Calculated properties

With r2SCAN with HSE06 band edges, we obtain for Pt vacancy in CdPtGeO5 (C2/c) (remark: further charges may be stable) an E(−2/−4) - E_VBM of 1.32 eV and an E_CBM - E(−2/−4) of 1.04 eV.

With r2SCAN with HSE06 band edges, we obtain for the point defect V_Bi in barium bismuth oxide BaBi2O6 (P-31m) (in equilibrium with the phases into which the crystal would decompose) an E_form (EF at midgap) of 2.67 eV.

Calculations on the chalcopyrite BeSnAs2 (110) surface (I-42d) (As termination above BeSn, from the bulk band edges) with DFT-r2SCAN yield an ionization potential (IP) of 5.10 eV.

Calculations on the point defect Li_K in potassium lithium aluminum phosphide K2LiAlP2 (Ibam) with DFT-HSE06 yield an E(0/−1) - E_VBM of 2.49 eV and an E_CBM - E(0/−1) of 0.15 eV.

With DFT-r2SCAN, we obtain for the hcp Tc (10-11) surface (P63/mmc) (Tc termination above Tc) a surface energy γ of 2.98 J/m².

With r2SCAN with HSE06 band edges, we obtain for the point defect V_Ga in Ag2GaBO4 (I-4) an unpaired electron count at charge +1 of 0.00, an unpaired electron count at charge 0 of 1, an unpaired electron count at charge -1 of 0.00 and an unpaired electron count at charge -2 of 1.

Calculations on the AgSb2F12 (101) surface (P-1) (2 F termination above F) with r2SCAN+rVV10 yield a change in distance of the outermost F atoms from the slab midplane on relaxation of 0.04 Å.

Calculations on the (011) surface of Fe2CoAl (Immm) (ending in Al over Fe) with DFT-r2SCAN yield a work function of 4.22 eV.

Calculations on the (100) surface of BaCuN (C2/c) (ending in half a plane of Cu over Ba) with DFT-r2SCAN yield a surface energy γ of 0.99 J/m².

With r2SCAN with HSE06 band edges, we obtain for S on O's site in Th2O(PO4)2 (Cmce) (site 8f at 0 0.05 0.62) (remark: further charges may be stable) an E(+3/+2) - E_VBM of 0.68 eV, an E_CBM - E(+3/+2) of 6.28 eV, an E(+2/0) - E_VBM of 1.95 eV, an E_CBM - E(+2/0) of 5.01 eV, an E(0/−2) - E_VBM of 5.22 eV and an E_CBM - E(0/−2) of 1.73 eV.

With DFT-r2SCAN, we obtain for the (100) facet of Pd3Sn4 intermetallic (C2/m) (half a plane of Sn termination above Sn and Pd) a work function of 4.52 eV.

Calculations on a random substitutional alloy of YNb0.5Ta0.5O4 (C2/c) with DFT-HSE06 yield a theoretical E_gap of 5.31 eV.

With DD-RSH-CAM, we obtain for F vacancy in Li2B6O9F2 (Cc) (site 4a at 0.27 0.36 0.15) (remark: further charges may be stable) an E(+1/0) - E_VBM of 8.42 eV, an E_CBM - E(+1/0) of 2.87 eV, an E(0/−1) - E_VBM of 9.61 eV and an E_CBM - E(0/−1) of 1.68 eV.

With DFT-r2SCAN, we obtain for the (10-14) facet of nitratine (NaNO3) (O termination above NaNO) a filled surface-state position with respect to the VB maximum of 0.18 eV and a scalar surface stress ½ Tr f (positive if tensile) of 0.3 N/m.

Calculations on a random substitutional alloy of LaV0.25Fe0.75O3 (Pnma) with r2SCAN+U yield an E_form of -2.95 eV atom⁻¹.

With r2SCAN+rVV10, we obtain for the Sr2GeSe2S2 (010) surface (Ama2) (half a plane of Sr termination above S) a change in distance of the outermost Sr atoms from the slab midplane on relaxation of -0.49 Å.